DFT results

r2SCAN meta-GGA predicts that an In atom (neighbours O at 2.12, 2.13, 2.16, 2.22 and 2.54 Å; H at 2.03 Å; nearest metal Zn at 3.00 Å; 2.03 Å from the defect) at an O vacancy holding one H (charge +1; as H on metal; the missing O was bonded to 3 In; nearest metals In at 2.0 Å, In at 2.2 Å, In at 2.3 Å, Ga at 3.2 Å and Zn at 3.6 Å) in a-InGaZnO4 at a low density of 4.75 g/cm³ (remark: such values missed their lab check, which had only other elements; a learned potential made the glass) has a C_Q (e²qQ/h) of ¹¹⁵In of 234 MHz and an asymmetry η_Q of the quadrupole coupling tensor of 0.34.